DFT results

With PBEsol, we obtain for Cu3O2Se (space group P-6m2) (remark: doubtful) a density of states within about 0.4 eV of the Fermi level of 0.517 states/eV per atom.
With WC, we obtain for HfNb7N8 (space group Cmmm) a density of states within about 0.4 eV of the Fermi level of 0.435 states/eV per atom.
With PBE+D4, we obtain for Sr2Hg2CTe (space group P-6) (1.5 GPa) a density of states within about 0.4 eV of the Fermi level of 0.293 states/eV per atom.
Calculations on Y4Al4Ge3Si (space group Amm2) ((001) in-plane biaxial strain of +2%) with PBEsol yield a density of states within about 0.4 eV of the Fermi level of 0.316 states/eV per atom, an energy relative to the unstrained cell of 8.330 meV/atom and a mean in-plane stress, positive in tension of 3.362 GPa.
With PBEsol, we obtain for C2SiN4 (space group Imma) a density of states within about 0.4 eV of the Fermi level of 0.075 states/eV per atom.
Calculations on Th5Sb3 (space group P63/mcm) with r2SCAN+D3(BJ)-ATM yield a density of states within about 0.4 eV of the Fermi level of 1.025 states/eV per atom.
Calculations on V2GaO4 (space group Fd-3m) ((110) in-plane biaxial strain of -1%) with LDA yield a density of states within about 0.4 eV of the Fermi level of 0.656 states/eV per atom, an energy relative to the unstrained cell of 1.782 meV/atom and a mean in-plane stress, positive in tension of -2.748 GPa.
Calculations on CrTi5ZrN7 (space group I4mm) (shear strain of +1.2% between the [001] and [100] directions) with r2SCAN yield a density of states within about 0.4 eV of the Fermi level of 0.395 states/eV per atom, a spin polarisation near the Fermi level of 1.29 % and a largest spin moment on one atom of 2.259 μB.